Computed values

formula, space group, case, observed, theory, remark, result
B2 NiAl, Pm-3m, "(110) surface, 18.4 Å film", -, EAM (force field), -, surface energy γ 1.89 J/m²
cotunnite-type calcium difluoride, -, "(010)-oriented surface, 5.3 Å slab", "CaF2 (fluorite, Fm-3m): surface energy = 0.45 J/m² (controlled cleavage)", PBEsol, -, surface energy γ 0.61 J/m²
ordered WS0.5Se0.5Te, "P3m1, trigonal", "neutral Te monovacancy (VTe) (site 2 of 2), 24-atom supercell, elemental reference states", -, MACE-MPA-0 (machine-learned potential), doubtful: it includes the strain energy of another functional's geometry, formation energy E_f 1.25 eV
HfZrCN, "P4/mmm, tetragonal", "(110)-oriented surface, 4.6 Å slab", -, PBEsol, -, surface energy γ 1.87 J/m²
Ta2NbC3, I4/mmm, "(001) surface, 6.7 Å film", -, PET-OMAD-S (machine-learned potential), -, surface energy γ 1.63 J/m²
Ge5HfN8, "I-4, tetragonal", "Sb on the Ge site (SbGe) (site 2 of 2), substitution level 1/10", -, PBE, doubtful, calculated largest energy gap near the Fermi level 0.621 eV
ordered VTa0.5Nb0.5O4, "C222, orthorhombic", -, -, PBEsol, -, magnetization M 0.31 μB/atom
Ge3N4, I-43d, -, Ge3N4 (phase not stated): static permittivity = 6.5 (film), PBEsol, -, static dielectric constant κ 12.3